TM run on V2WB6 (space group P6/mmm), (10-10) surface, 4.5 Å film (remark: doubtful) finished: density of states within about 0.2 eV of the Fermi energy = 0.313 states/eV per atom
rVV10 run on titanium tin telluride Ti₄SnTe₈ (space group R3̄m, No. 166) finished: computed energy gap between occupied and unoccupied states = 0.000 eV
SOGGA run on Pt₂S₂SeTe (space group P2₁/m, No. 11), chlorine-on-sulfur substitution (Cl_S) (site 1 of 2), 1 out of 8 (remark: doubtful: it includes the strain energy of another functional's geometry) finished: ΔE_sub = 0.39 eV
N12-SX run on beta-strontium carbodiimide(112̄0) surface, slab thickness = 7.9 Å finished: ionization potential = 4.71 eV